DFT results

| compound | space group | system | functional | remark | result |
|---|---|---|---|---|---|
| polar o-phase of HfO2 (Pca2₁) | - | (001) film at -2% biaxial strain | r2SCAN+rVV10 | - | density 10.852 g/cm³; effective polar phonon frequency 331 cm-1 |
| copper germanide (Cu3Ge) | No. 59 | glide by [010] on the (001) slip plane, between atomic planes 1.48 Å apart, axes b < c < a | LDA on r2SCAN geometries | not checked against measurements; the true top may lie between two points | unstable stacking fault energy (also relaxed sideways) 854 mJ/m² |
| an isolated pair of neutral Ti and Mn atoms | - | lowest electronic state found, positive if the Mn end is positive | scalar-relativistic r2SCAN | - | dipole moment (1.8 Å apart) -1.34 D |
| wz-GaN with a cation-site Gd concentration of 16.7% | - | (0001) film at 0% biaxial strain, one quasi-random Ga40Gd8N48 cell, lowest unconstrained path found for polarization reversal in 48 formula units | r2SCAN+rVV10 | not checked against measurements | switching barrier 93.7 meV per formula unit |
| gaseous Si(SiH3)F2 | - | name: difluoro(silyl)silicon | ωB97M-V//ωB97X-D3(BJ) | - | Si 3p share of the orbital emptied by vertical ionization 59 %; Si 3s share of the orbital emptied by vertical ionization 17 %; F 2p share of the orbital emptied by vertical ionization 11 %; H 1s share of the orbital emptied by vertical ionization 5 %; share of the orbital emptied by vertical ionization that lies outside the free atoms' occupied shells 8 %; root-mean-square radius of the orbital emptied by vertical ionization 1.8 Å |
| isolated neutral Na–Kr atom pair | - | lowest electronic state found, relative to the separate atoms | scalar-relativistic r2SCAN | not checked against measurements | interaction energy (0.5 Å apart) 831.5 eV; interaction energy (0.6 Å apart) 489.4 eV; interaction energy (0.7 Å apart) 289.2 eV; interaction energy (0.8 Å apart) 176.0 eV; interaction energy (0.9 Å apart) 112.8 eV; interaction energy (1 Å apart) 76.20 eV |
| wet-etch step in which H3PO4 in water breaks the Si-O bond of the SiO2 cluster model Si(OH)3-OSi(OH)3 | - | 3 further explicit waters, etchant at 1 mol/L, associative path | PBE0-D3(BJ)/SMD//B3LYP-D4 | this method missed its lab check | Gibbs energy barrier at 25 °C (largest rise from the reactants or any minimum reached first) 72.1 kJ/mol; log10 of the Eyring rate per bond in s⁻¹ (25 °C, 1 mol/L of etchant) 0.2 |
| Ir(111)-(2×2) with 0.25 ML of O in fcc sites | - | N atom (bonded to 2 C and Zr; N-C 1.45 Å, N-Zr 2.11 Å) of intact adsorbed ZrCp(NMe2)3, coverage 0.98 per nm² | RPBE ΔSCF on r2SCAN+rVV10 geometries | its lab check passed, but had no case like this; the hole is probably overscreened in this small cell; a charge-transfer final state, so the main line may lie higher | core-level N 1s binding energy (from the Fermi level, calibrated to one measured line) 397.34 eV |
| dissociative electron attachment to gas-phase HfCl(OH)2 forming OH⁻ and HfCl(OH) | - | - | PBE0-D3(BJ)//ωB97X-D3(BJ) | not checked against measurements; the spin-orbit correction may lower a closed shell slightly too much | thermochemical threshold energy at 0 K 4.05 eV |
| SiBr on the (321) surface of molybdenum | - | - | optB88-vdW//rev-vdW-DF2 | the same calculation in rev-vdW-DF2 missed its lab check | formation energy (against SiH4(g), HBr(g) and H2(g)) -2.12 eV |
| HfCp2Cl2 adsorbed on 4H-SiC(0001), with one OH on each top Si atom | - | coverage 1.02 per nm², intact | r2SCAN+rVV10 | not checked against measurements; an idealized termination | adsorption energy (negative if bound) -0.71 eV |
| zinc selenide (ZnSe) | No. 216 | laterally shifted antiphase boundary on (110), after sliding sideways from the ideal structure | LDA on r2SCAN geometries | not checked against measurements | fault energy 496 mJ/m² |